## amorphous Ga-Zn oxide (Ga:Zn = 2:1), O atom (neighbours Zn at 1.88 Å (which has 4 O), Zn at 1.91 Å (4 O), Zn at 1.95 Å (5 O); 2.32 Å from the defect) at an O vacancy (charge 0; the missing O was bonded to 2 Ga and 2 Zn; nearest metals Ga at 1.4 Å, Ga at 1.6 Å, Zn at 2.1 Å, Zn at 2.6 Å and Ga at 3.4 Å)
r²SCAN with half a core hole results
remark: such values missed their lab check; a learned potential made the glass
O K-edge XANES onset shift (same atom, with defect minus without): -0.95 eV
defect-induced shift of the same atom's O K-edge absorption centroid: -0.32 eV

## amorphous phase of In-Ga-Zn-O with 3:1:1 cation stoichiometry, O atom (neighbours Ga at 1.98 Å (which has 4 O), In at 2.05 Å (4 O), In at 2.06 Å (5 O), Zn at 2.11 Å (4 O); 1.87 Å from the defect) at an O vacancy (charge +2; the missing O was bonded to 3 In and 1 Zn; nearest metals Zn at 2.1 Å, In at 2.3 Å, In at 2.4 Å, In at 2.6 Å and Ga at 3.8 Å)
r²SCAN with half a core hole results
remark: such values missed their lab check; a learned potential made the glass
O K-edge XANES onset shift (same atom, with defect minus without): 0.29 eV
defect-induced shift of the same atom's O K-edge absorption centroid: -0.07 eV

## amorphous oxide of In and Ga in the atomic ratio 1:5, O atom (of a hydroxyl; neighbours Ga at 1.94 Å (which has 5 O), Ga at 2.02 Å (5 O); H at 0.974 Å; 0.97 Å from the defect) at interstitial H (charge +1; as a hydroxyl; nearest metals Ga at 2.4 Å, Ga at 2.5 Å, Ga at 2.9 Å, In at 3.0 Å and Ga at 3.1 Å)
LAK with a full core hole on r²SCAN geometries results
remark: such values missed their lab check; a learned potential made the glass; includes a lasting rearrangement of the glass
O K-edge XANES onset shift (same atom, with defect minus without): 1.96 eV
defect-induced shift of the same atom's O K-edge absorption centroid: 1.04 eV

## amorphous phase of In-Ga-Zn-O with 2:1:3 cation stoichiometry, O atom (neighbours Ga at 1.92 Å (which has 5 O), Zn at 1.98 Å (5 O), Zn at 1.98 Å (4 O), Ga at 2.14 Å (4 O); 2.7 Å from the defect) at an O vacancy (charge 0; the missing O was bonded to 1 In, 1 Ga and 2 Zn; nearest metals Ga at 1.7 Å, In at 1.9 Å, Zn at 2.0 Å, Zn at 2.6 Å and Ga at 2.8 Å)
r²SCAN with half a core hole results
remark: such values missed their lab check; a learned potential made the glass; it may ionize in a larger cell
O K-edge XANES onset shift (same atom, with defect minus without): -0.04 eV
defect-induced shift of the same atom's O K-edge absorption centroid: 0.03 eV